Computed values

Crystal	Space group	Method	Result
Sm2Tl	Pmmn	DFT-r2SCAN	elastic constant (C44) 24.6 GPa; elastic constant (C55) 15.2 GPa; elastic constant (C66) 31.7 GPa
Hf3ZrN4	P63/mmc	DFT-r2SCAN	shear modulus 174 GPa; Young's modulus 430 GPa; Poisson ratio 0.24; density 12.1 g/cm³; hydrostatic bulk modulus 272 GPa; universal anisotropy index 0.03